Mn2PAs in Pmn21, -3% biaxial strain in the (001) plane; DFT-PBEsol; lattice parameter a 3.134 Å; b lattice parameter 5.141 Å; lattice parameter c 6.016 Å; calculated density 7.394 g/cm³; ⟨dNN⟩ 2.265 Å; min. As–1NN distance 2.310 Å
AlAs3Ga3P in Amm2, [010] axis strained uniaxially by +1.6%; DFT-PBE; hole effective mass (harmonic mean over directions) 0.118 m_0; strain energy Es 1.873 meV per atom; uniaxial stress (tension positive) 1.694 GPa